With B3LYP-D4/C-PCM, we obtain for the third intermediate in the aqueous cleavage of the Si-O bond of SiF3-OSi(OH)3 (a cluster model of SiO2) by F⁻ (4 further explicit waters, etchant at 1 mol/L, associative path; at this point: adduct) a Si-O bond distance (bond to the leaving group) of 1.811 Å. Calculations on the fourth transition state in the aqueous cleavage of the Si-O bond of Si(NH2)(OH)2-OSiH3 (a cluster model of silicon oxynitride) by H3PO4 with H3O⁺ (3 further explicit waters, etchant at 1 mol/L, its parts already together, associative path; at this point: Si-O breaks and H transfer) with B3LYP-D4/C-PCM yield a Si-O bond distance (bond to the leaving group) of 1.654 Å and an absolute value of the imaginary frequency of 72 1/cm. Calculations on the transition state of the gas-phase ligand exchange Ni(dmap)2 + SiH(CH3)3 → NiH(dmap) + Si(CH3)3(OCH(CH2N(CH3)2)(CH3)) (triplet path; dmap: 1-dimethylamino-2-propoxide) with ωB97X-D3(BJ) yield a length of the forming Si–O bond of 2.16 Å and a Si–O Mayer bond order (forming bond) of 0.34. With B3LYP-D4/C-PCM, we obtain for the first transition state in the aqueous cleavage of the Si-O bond of Si(C6H5)(OH)2-OSiH3 (a cluster model of a low-k film or a silane's monolayer) by water (3 further explicit waters, in pure water, associative path; at this point: Si-O forms) a Si-O bond distance (bond to the leaving group) of 1.696 Å, an absolute value of the imaginary frequency of 80 1/cm, a length of the forming Si–O bond of 2.245 Å and a forming bond–leaving group bond angle of 176 °. Calculations on the intermediate along the H3O⁺-driven acid-hydrolysis pathway for cleaving the Si-O linkage of SiF3-OSiH3 (cluster model for SiO2) in aqueous medium (no further explicit waters, etchant at 1 mol/L, associative path; at this point: adduct) with B3LYP-D4/C-PCM yield a Si-O bond distance (bond to the leaving group) of 1.825 Å. Calculations on the intermediate in the aqueous cleavage of the Si-O bond of Si(CH3)(OH)2-OSiH3 (a cluster model of a low-k organosilicate) by HF (1 further explicit water, etchant at 1 mol/L, associative path; at this point: adduct) with B3LYP-D4/C-PCM yield a Si-O bond distance (bond to the leaving group) of 1.724 Å, a length of the new Si-F bond of 1.746 Å and an entering group–reaction centre–leaving group bond angle of 166 °. With B3LYP-D4/C-PCM, we obtain for the first transition state in the aqueous cleavage of the Si-O bond of Si(C(CH3)3)(OH)2-OSiH3 (a cluster model of a low-k film or a silane's monolayer) by HF (3 further explicit waters, etchant at 1 mol/L, associative path; at this point: Si-F forms and H transfer) a Si-O bond distance (bond to the leaving group) of 1.697 Å, an absolute value of the imaginary frequency of 162 1/cm, a length of the forming Si–F bond of 2.160 Å and a forming bond–leaving group bond angle of 169 °. Calculations on the gas-phase TS connecting the reactants Si(CH3)3(OCH3) and SiCl(OSiH3)3 with the products SiCl(CH3)3 and Si(OCH3)(OSiH3)3 (singlet path; second reactant: a molecular model of a chloride; surface modeled: silica) with ωB97X-D3(BJ) yield a breaking silicon–oxygen bond distance of 2.00 Å, a Si-O Mayer bond order (breaking bond) of 0.46, a breaking silicon–chlorine bond distance of 3.10 Å, a Si-Cl Mayer bond order (breaking bond) of 0.11, a length of the forming Si–Cl bond of 2.37 Å and a Si–Cl Mayer bond order (forming bond) of 0.72.